At the ωB97X-D3(BJ) level, gaseous Zr(SiMe3)Cl3⁻ (doublet, anion of: trichloro(trimethylsilyl)zirconium) shows a Zr-Si distance of 2.689 Å, a shortest Zr-Cl distance (center to ligand) of 2.418 Å, a longest Zr-Cl distance (center to ligand) of 2.436 Å, a smallest Cl-Zr-Cl angle of 109 degrees, a largest Cl-Zr-Cl angle of 130 degrees and a smallest Cl-Zr-Si angle of 96 degrees.

At the ωB97X-D3(BJ) level, gaseous Zr(SiH3)(OMe)3⁺ (doublet, cation of: trimethoxo(silyl)zirconium) shows a Zr-Si distance of 3.020 Å, a Zr-O distance (center to ligand) of 1.886 Å, a O-Zr-O angle of 116 degrees, a smallest O-Zr-Si angle of 101 degrees and a largest O-Zr-Si angle of 104 degrees.